{"formula": "Mg3ZnSn2O8", "sg": "R-3m", "case": "Al substituting for Sn, 1 in 4", "xc": "DFT (LDA)", "computed widest gap near the Fermi level [eV]": 1.547, "computed gap between filled and empty levels [eV]": 0.000}
{"formula": "V4LiNa3O12", "sg": "C2", "xc": "SCAN", "remark": "doubtful: it includes the strain energy of another functional's geometry", "formation energy [eV per atom]": -2.57}
{"formula": "Ge2SiN4", "sg": "I-42d", "xc": "DFT-PBE", "remark": "doubtful", "formation energy [eV per atom]": -0.26}
{"formula": "rock-salt LaTe", "sg": "Fm-3m", "case": "I substituting for Te, 1 in 16", "xc": "DFT-r2SCAN", "lattice constant a [Å]": 6.492, "mean distance from the doped site to its 6 nearest neighbours [Å]": 3.313, "change in volume per atom [%]": 0.062}